Simulation summary

Within transition-state theory on r2SCAN+rVV10, the reaction Mo(CO)6 → Mo(CO)5* + CO at a full inhibitor layer of butyltrihydroxysilane (bound by Si(nBu)(OH)3 + H* → SiC4H11O2* + H2O; 2.8 per nm²), less one molecule per cell, on a-SiO$_{2}$ with an OH site density of 4.1 sites/nm² (supercell area 1.45 nm², p$_{gas}$ = 10 Pa) (remark: not checked against measurements; an unconfirmed saddle; one patch of a glass that a learned potential made; the slab has a lower form; with estimated vibrations) is found to have a log10 of the pre-exponential factor for the reaction from the adsorbed state in s⁻¹ at 250 °C of 11.8 and a log10 of the rate constant from the adsorbed state in s⁻¹ at 250 °C of -0.9.
Within transition-state theory on r2SCAN+rVV10, the reaction Ru(C5H5)* + H2 → RuH* + CpH on amorphous Si3N4 with 4.3 NH2 and 4.3 NH per nm², carrying the product of N-H* + RuCp2 → N-Ru(C5H5)* + CpH (1.16 nm² cell, gas at 10 Pa) (remark: not checked against measurements; from a constrained structure, not a true saddle; its edge-sharing tetrahedra may be unusually reactive; one patch of a glass that a learned potential made; the reference surface relaxed to a lower form; the slab has a lower form; the surface rearranged as it relaxed; with estimated vibrations) is found to have a log10 of the pre-exponential factor for the reaction from the adsorbed state in s⁻¹ at 250 °C of 12.1 and a log10 of the rate constant from the adsorbed state in s⁻¹ at 250 °C of 6.1.
The reaction O-[C5H13O2Si]* + MoO2Cl2 → O-MoOCl2(O[C5H13O2Si])* at a full inhibitor layer of trimethoxy(propyl)silane (bound by Si(nPr)(OMe)3 + H* → SiC5H13O2* + CH4O; 1.6 per nm²) on amorphous Ta2O5 with 4.7 OH per nm² (1.27 nm² cell, gas at 10 Pa) was studied in transition-state theory on r2SCAN+rVV10 (remark: not checked against measurements; one patch of a glass that a learned potential made; the slab has a lower form; with estimated vibrations), where its log10 of the pre-exponential factor for the reaction from the adsorbed state in s⁻¹ at 400 °C equals 13.2 and its log10 of the rate constant from the adsorbed state in s⁻¹ at 400 °C equals 2.1.
Within transition-state theory on r2SCAN+rVV10, the reaction Ru(tmm)(CO)3 → Ru(tmm)(CO)3* (between the inhibitors; Ru(tmm)(CO)3 = tricarbonyl(trimethylenemethane)ruthenium) at a full inhibitor layer of isopropanol (bound by iPrOH → C3H7O* + ½ H2; 3.8 per nm²) on clean Ru(0001) surface (supercell area 1.57 nm², p$_{gas}$ = 10 Pa) (remark: not checked against measurements; from a constrained structure, not a true saddle; the top may be a constrained point on the way into the layer; with estimated vibrations) is found to have a log10 of the pre-exponential factor for the reaction from the adsorbed state in s⁻¹ at 250 °C of 12.8 and a log10 of the rate constant from the adsorbed state in s⁻¹ at 250 °C of 3.8.
The reaction O-H* + HfCpCl3 → O-HfCl3* + CpH (HfCpCl3 = trichloro(cyclopentadienyl)hafnium) at a full inhibitor layer of (dimethylamino)trimethylsilane (bound by SiMe3(NMe2) + H* → SiC3H9* + C2H7N; 2.5 per nm²) on a-HfO$_{2}$ with an OH site density of 6.7 sites/nm² (supercell area 1.19 nm², p$_{gas}$ = 10 Pa) was studied in transition-state theory on r2SCAN+rVV10 (remark: not checked against measurements; one patch of a glass that a learned potential made; with estimated vibrations), where its log10 of the pre-exponential factor for the reaction from the adsorbed state in s⁻¹ at 250 °C equals 12.0 and its log10 of the rate constant from the adsorbed state in s⁻¹ at 250 °C equals -2.9.
Within transition-state theory on r2SCAN+rVV10, the reaction Ru(EtCp)2 → Ru(EtCp)* + EtCp* (Ru(EtCp)2 = bis(ethylcyclopentadienyl)ruthenium) at a full inhibitor layer of butanethiol (bound by BuSH → C4H9S* + ½ H2; 6.1 per nm²) on clean Cu(111) surface (supercell area 1.48 nm², p$_{gas}$ = 10 Pa) (remark: not checked against measurements; a surface atom is drawn up, over an unknown barrier; from a constrained structure, not a true saddle; its electronic state is in doubt; with estimated vibrations) is found to have a log10 of the pre-exponential factor for the reaction from the adsorbed state in s⁻¹ at 250 °C of 13.9 and a log10 of the rate constant from the adsorbed state in s⁻¹ at 250 °C of -32.7.
The reaction [C7H18NSi]* + Hf(NMe2)4 → NMe2* + [C7H18NSi]Hf(NMe2)3* (Hf(NMe2)4 = tetrakis(dimethylamido)hafnium) at a full inhibitor layer of (diethylamino)trimethylsilane (bound by SiMe3(NEt2) → SiC7H18N* + ½ H2; 2.0 per nm²) on clean W(110) surface (supercell area 1.48 nm², p$_{gas}$ = 10 Pa) was studied in transition-state theory on r2SCAN+rVV10 (remark: not checked against measurements; an unconfirmed saddle; with estimated vibrations), where its log10 of the pre-exponential factor for the reaction from the adsorbed state in s⁻¹ at 250 °C equals 8.5 and its log10 of the rate constant from the adsorbed state in s⁻¹ at 250 °C equals -13.4.
Within transition-state theory on r2SCAN+rVV10, the reaction [C2H3O2]* + MoO2Cl2 → Cl* + [C2H3O2]MoO2Cl* at a full inhibitor layer of acetic acid (bound by AcOH + OH* → C2H3O2* + H2O; 5.4 per nm²) on amorphous Al2O3 with 7.2 OH per nm² (1.11 nm² cell, gas at 10 Pa) (remark: not checked against measurements; from a constrained structure, not a true saddle; one patch of a glass that a learned potential made; the constraint may raise the top; the reference layer relaxed to a lower form; the slab has a lower form; the top lies beyond the product, and no barrier on the way was located; with estimated vibrations) is found to have a log10 of the pre-exponential factor for the reaction from the adsorbed state in s⁻¹ at 400 °C of 13.2.
Within transition-state theory on r2SCAN+rVV10, the reaction Ru(EtCp)2 → Ru(EtCp)* + EtCp* (Ru(EtCp)2 = bis(ethylcyclopentadienyl)ruthenium) at a full inhibitor layer of butanal (bound by butanal → C4H7O* + ½ H2; 5.9 per nm²), less one molecule per cell, on bare Mo(110) (1.54 nm² cell, gas at 10 Pa) (remark: not checked against measurements; from a constrained structure, not a true saddle; the inhibitors move aside, over an unknown barrier; with estimated vibrations) is found to have a log10 of the pre-exponential factor for the reaction from the adsorbed state in s⁻¹ at 250 °C of 12.9 and a log10 of the rate constant from the adsorbed state in s⁻¹ at 250 °C of -52.4.
Within transition-state theory on r2SCAN+rVV10, the reaction HfCp(NMe2)3 → C11H22HfN3* + H* (by C-H scission, with the H going to the surface's N; HfCp(NMe2)3 = (cyclopentadienyl)tris(dimethylamido)hafnium) on TiN(100) (clean surface) (supercell area 1.16 nm², p$_{gas}$ = 10 Pa) (remark: this method missed its lab check on sticking probabilities; crowded by its periodic images; with estimated vibrations) is found to have a log10 of the pre-exponential factor for the reaction from the adsorbed state in s⁻¹ at 250 °C of 12.7 and a log10 of the rate constant from the adsorbed state in s⁻¹ at 250 °C of 1.6.
Within transition-state theory on r2SCAN+rVV10, the reaction aniline → NHPh* + H* (by N-H scission) on amorphous WO3 with 4.1 OH per nm² (a model of tungsten's native oxide) (1.46 nm² cell, gas at 10 Pa) (remark: this method missed its lab check on sticking probabilities; one patch of a glass that a learned potential made; with estimated vibrations) is found to have a log10 of the pre-exponential factor for the reaction from the adsorbed state in s⁻¹ at 250 °C of 12.9 and a log10 of the rate constant from the adsorbed state in s⁻¹ at 250 °C of -3.5.